DFT results

| formula | symmetry | system | method | remark | result | lab value |
|---|---|---|---|---|---|---|
| MgSn2Br6 | P-31m | - | LDA | without LO-TO splitting | highest optical phonon frequency at Γ 220 cm⁻¹ | - |
| Hf2W2N5 (010) | C2/m | film 4.3 angstroms in thickness | rev-vdW-DF2 | - | work function φ 3.2 eV | - |
| BeHgZnTe3 | Cm | (010) surface, 6.4 Å film | PBE+D3(BJ) | - | CBM depth below vacuum 3.5 eV | - |
| SrCdSnH2 | P3m1 | - | PET-OMat-S (machine-learned potential) | - | formation energy -0.3 eV atom⁻¹ | - |
| pyrite-type iridium oxide | - | - | MACE-MPA-0 (machine-learned potential) | - | formation energy -0.9 eV atom⁻¹ | IrO2 (P42/mnm): formation enthalpy = -240.16 kJ/mol, or -0.8297 eV/atom (298 K) |
| omega-phase titanium (11-20) | - | film 9.0 angstroms in thickness | GGA-PBE | doubtful: it includes the strain energy of another functional's geometry | surface formation energy 2.0 J/m^2 | Ti (P63/mmc): mean surface energy = 1.7 J/m² |
| CaYPS | Pmmm | neutral Ca vacancy, under -1.6% of biaxial strain in the (100) plane (on the ordered crystal's own axes), 32-atom cell, from the pure elements | GGA-PBEsol | - | E_form 5.7 eV | - |
| Cd2SeTe (11-20) | R3m | film 11.1 angstroms in thickness | MS2 | - | ionisation energy 5.5 eV | - |
| HgIn | R-3m | Sn_{In} defect, +2.4% (0001) epitaxial strain, dopant fraction 1/16 | optB86b-vdW | - | average DOS within approximately ±0.4 eV of the Fermi level 0.427 states/eV per atom | - |
| TiNbAl6 | C2/m | V_{Al}^{×} defect (next to 8 Al, 1 Nb and 3 Ti), 24 atoms per supercell | r²SCAN | - | average DOS within approximately ±0.4 eV of the Fermi level 0.448 states/eV per atom | - |
| wurtzite gallium phosphide (10-10) | - | film 10.1 angstroms in thickness | GGA-PBE | - | surface formation energy 0.6 J/m^2 | GaP (F-43m): surface energy = 2.6 J/m² (single crystal, (100) face, indentation bend fracture) |
| Ga2CO (11-20) | R3m | film 4.9 angstroms in thickness | GGA-PBEsol | - | mean nearest-neighbor separation 1.900 Å; z_max − z_min of the slab's atomic positions 3.730 Å; minimum nearest-neighbour distance 1.861 Å | - |